First-principles data

Task: estimate the r²SCAN, from the optical spectrum result for tetragonal K₄Li₅Au (I4/mmm).
Answer: Drude plasma frequency 3.83 eV

Q: What does r2SCAN give for cubic LiMgAgSn (F4̄3m)?
A: The density is 5.56 g/cm3, the cohesive energy (E_coh) is 2.56 eV atom⁻¹ and the density of states at the Fermi level is 0.128 per eV per atom.

Q: What does r²SCAN, of the electrons alone, at long wavelengths give for orthorhombic NaAlSiSe₄ (I222)?
A: The birefringence δ is 0.303 and the RI is 2.176.

Task: estimate the PBE0 result for LiF (Fm-3m).
Answer: calculated bandgap energy 12.29 eV
Measurements on LiF (Fm-3m) find a band gap of 13.7 eV (single crystal, direct).

Task: estimate the r²SCAN+rVV10 result for orthorhombic SrAgO₂ (Cmcm).
Answer: formation enthalpy -1.64 eV atom⁻¹

Q: What does r²SCAN+rVV10 give for tetragonal Ca₂Pd₂H₅ (P4/mmm)?
A: The formation enthalpy is -0.60 eV atom⁻¹.

Q: What does r²SCAN+rVV10 give for monoclinic CsK₂As₇P₄ (P2₁/c)?
A: The formation enthalpy is -0.33 eV atom⁻¹.

Task: estimate the a calculation of effective masses (r²SCAN on HSE06's structure, without spin-orbit coupling) result for trigonal CuZn₄PS₃ (P3m1).
Answer: direction-averaged hole mass 0.28 mₑ, electron effective mass for density of states calculations 0.17 mₑ, m*e along the lightest axis 0.18 mₑ, electron effective mass in the heaviest direction 0.20 mₑ, splitting between the lowest and next conduction bands at the conduction band minimum 0.71 eV and DOS effective mass md* for holes 1.13 mₑ

Q: What does Boltzmann transport at a constant relaxation time (r²SCAN's bands fitted to HSE06's, with spin-orbit coupling) give for rhombohedral Y₂SiCl₂ (R3̄m) (temperature: 600, bands: hse06)?
A: The intrinsic (undoped) thermoelectric power at 600 K is -222 μV/K.

Task: estimate the r²SCAN, averaged at 300 K result for orthorhombic BiI₂Br (Imm2).
Answer: direction-averaged hole mass 1.58 mₑ

Task: estimate the r²SCAN+rVV10 result for orthorhombic ZnAu₂BrCl₃ (Ima2).
Answer: calculated minimum direct energy gap 3.11 eV

Task: estimate the r2SCAN result for LaGa2 (P6/mmm).
Answer: ρph(300 K) along the best-conducting direction (r2SCAN) 44.23 μΩ·cm, resistivity anisotropy ρ_max/ρ_min (r2SCAN) 2.09, phonon-limited resistivity at 77 K from the Ziman formula (r2SCAN) 11.33 μΩ·cm, phonon-limited (1/ρ)(dρ/dT) at T = 300 K from r2SCAN 0.34 % per K, r2SCAN Drude scattering time τ at 300 K 6.2 fs and unscreened plasma frequency ωp from the r²SCAN functional 3.84 eV